[r2SCAN on HSE06 geometries] diamond cubic Si (Fd-3m), Te on Si's site next to interstitial F, charge 0, spin 1/2, about C3v symmetry, nucleus: Si with 4 Si at 2.36 Å, 4.49 Å from the atom with the most spin, mean of 3 alike (remark: the cell is far too small for this state; sensitive to the k-mesh; the isotropic part lacks core polarization): ²⁹Si a_iso = -23.5 MHz, silicon-29 dipolar hyperfine coupling constant (A∥ − A_iso)/2 = -0.03 MHz
[HSE06] 4H-carborundum (P6₃mc, hexagonal), Mo substitutional on Si (Mo_Si), 4H polytype, charge +1, spin 1/2, on the quasi-cubic site of Si, about Cs symmetry, nucleus: Si with 4 C at 1.88 to 1.90 Å, 3.18 Å from the atom with the most spin, mean of 6 alike (remark: the isotropic part lacks core polarization): ²⁹Si a_iso = -36.7 MHz, silicon-29 dipolar hyperfine coupling constant (A∥ − A_iso)/2 = -2.71 MHz